{"compound": "Ni₃P₂", "space_group": "C2/m", "method": "r²SCAN", "density [g/cm³]": 6.76, "energy above competing phases [meV/atom]": 73, "cohesive energy [eV/atom]": 4.59, "states at Fermi level [per eV per atom]": 0.44}
{"compound": "Sr3Ru4O12", "space_group": "I4/mmm", "method": "r²SCAN", "density [g/cm³]": 6.07, "energy above competing phases [meV/atom]": 57, "cohesive energy [eV/atom]": 5.21, "states at Fermi level [per eV per atom]": 0.15}
{"compound": "CaGa5", "space_group": "P6/mmm", "method": "LDA", "density [g/cm³]": 5.65, "states at Fermi level [per eV per atom]": 0.37}
{"compound": "Ga₂V₄O₉", "space_group": "P3̄c1", "method": "r²SCAN", "density [g/cm³]": 5.43, "energy above competing phases [meV/atom]": 37, "cohesive energy [eV/atom]": 5.76}
{"compound": "CuInSiSe₄", "space_group": "I4̄", "method": "r2SCAN+rVV10", "density [g/cm³]": 5.03, "energy above competing phases [meV/atom]": -2, "cohesive energy [eV/atom]": 3.72}
{"compound": "Mg₂HgCdSe₄", "space_group": "P4̄m2", "method": "r2SCAN+rVV10", "density [g/cm³]": 5.14, "energy above competing phases [meV/atom]": 22, "cohesive energy [eV/atom]": 3.02}
{"compound": "Pd₇Se₂", "space_group": "P2₁/c", "method": "r2SCAN+rVV10", "density [g/cm³]": 10.70, "energy above competing phases [meV/atom]": 13, "cohesive energy [eV/atom]": 4.24, "states at Fermi level [per eV per atom]": 0.46}
{"compound": "Ga4TeSe3", "space_group": "P63mc", "method": "r2SCAN+rVV10", "density [g/cm³]": 5.15, "energy above competing phases [meV/atom]": 25, "cohesive energy [eV/atom]": 3.43}
{"compound": "CsK₂BS₃", "space_group": "Pmmn", "method": "r2SCAN+rVV10", "density [g/cm³]": 2.47, "energy above competing phases [meV/atom]": 43, "cohesive energy [eV/atom]": 3.80}
{"compound": "AlHf₂₃N₁₂", "space_group": "Pmm2", "method": "PBEsol", "density [g/cm³]": 13.25, "energy above competing phases [meV/atom]": 83, "states at Fermi level [per eV per atom]": 0.44}
{"compound": "orthorhombic perovskite LuCoO₃", "method": "r²SCAN", "density [g/cm³]": 9.44, "energy above competing phases [meV/atom]": 19, "cohesive energy [eV/atom]": 6.10}
{"compound": "chalcopyrite BeSiAs₂", "method": "r²SCAN", "density [g/cm³]": 4.09, "energy above competing phases [meV/atom]": -116, "cohesive energy [eV/atom]": 3.84}